IrTi$_2$Ge$_2$ (space group P4/mnc), (100) slab, 9.6 Å film | HSE03 | vacuum work function 3.97 eV
LiTl (space group Pm-3m), (110) surface, 12.1 Å film | HISS (remark: doubtful: it includes the strain energy of another functional's geometry) | surface energy σ 0.57 J/m^2
Ca2Al2O5 (space group Ima2), S substituting for O (site 3 of 3), 1 in 20 | GGA-PBEsol | substitution energy E$_{sub}$ 3.57 eV
Ga$_2$Pd$_4$HfSc (space group P$\bar{6}$m2), neutral vacant Ga site (Va$_{Ga}$), 32-atom cell | r²SCAN | density of electronic states g(E) within roughly 0.4 eV on either side of the Fermi level 0.511 states/eV per atom
Pt$_3$Ti$_2$Hf$_3$ (space group P6$_3$/mcm), neutral vacant Ti site (Va$_{Ti}$), 32-atom cell, from the pure elements | r²SCAN | formation enthalpy 2.08 eV
VZrHf$_2$N$_4$ (space group R3m) | GGA-PBEsol | calculated band-gap energy 0.00 eV
CuCo$_4$Nb (space group F$\bar{4}$3m), substitutional Ir on the Co site (Ir$_{Co}$), 1 in 16 | GGA-PBEsol | density of electronic states g(E) within roughly 0.4 eV on either side of the Fermi level 1.228 states/eV per atom | spin polarization ratio near the Fermi energy -44.77 % | M$_{tot}$ per cell 10.63 μB | largest on-site spin moment 0.856 μB
Rb2CrH5 (space group P4/mmm), neutral Rb vacancy, 32-atom cell | GGA-PBEsol (remark: not the ground state) | M$_{tot}$ per cell 11 μB | largest on-site spin moment 2.111 μB